First-principles data

compound & symmetry & functional & volume [Å³ per atom] \\
\hline
W3Ga & Pmna & DFT-r2SCAN & 15.6 \\
GaHf$_3$C$_2$ & #194 & DFT-r2SCAN & 15.0 \\
In$_3$CsBr$_6$ & #58 & r2SCAN+rVV10 & 35.5 \\
KBiTe2 & Fd-3m & DFT-r2SCAN & 36.9 \\